Task: estimate the HSE06 on r2SCAN geometries result for a Ga atom (bonded to 4 O and 1 H; to 4 O without the defect; 1.89 Å from the defect) at an O vacancy holding one H (charge +1; as H on metal; the missing O was bonded to 3 Ga; nearest metals Ga at 1.9 Å, Ga at 1.9 Å, Ga at 2.6 Å, In at 3.2 Å and Ga at 3.3 Å) in amorphous ternary oxide containing indium and gallium in a mole ratio of 1 to 2 (remark: such values missed their lab check; a learned potential made the glass).
Answer: nuclear quadrupole coupling constant C_Q of ⁷¹Ga 31.0 MHz

Task: estimate the rev-vdW-DF2 result for an ordered monolayer of the thiol C6H5F9S (R-SH → RS* + ½ H2, R = 1H,1H,2H,2H-perfluorohexyl) on adsorbate-free Ru(0001) surface (3.17 molecules per nm², 2 per cell).
Answer: tail gauche bond count 0 per cell, ⟨N_bonds⟩ (molecule–surface) 3 per molecule and average S(molecule)–Ru(surface) bond distance 2.42 Å

Q: What does DD-r2SCAN give for S incorporated on the C sublattice complexed with a C self-interstitial in 4H-carborundum [P6_3mc, hexagonal] (on the hexagonal site of C, net spin 1 μB at charge +1 and 0 μB at charge 0, in a metastable form at charge +1) (remark: it has rearranged away from the named sites; one vibration describes it poorly; such barriers missed their lab check, and real ones can be far lower)?
A: The height of the crossing point above the initial-state minimum in the configuration coordinate diagram, hole capture at q = 0 is 0.29 eV and the non-radiative hole-capture barrier by Marcus theory, starting from charge state 0 is 0.02 eV.

Q: What does r2SCAN+rVV10 give for Br2 on clean monoclinic HfO2(-111) (coverage 0.76 per nm², intact) (remark: not checked against measurements; at best metastable, as a reacted form is lower in r2SCAN+rVV10)?
A: The adsorbate binding energy E_b (more negative = stronger binding) is -0.90 eV.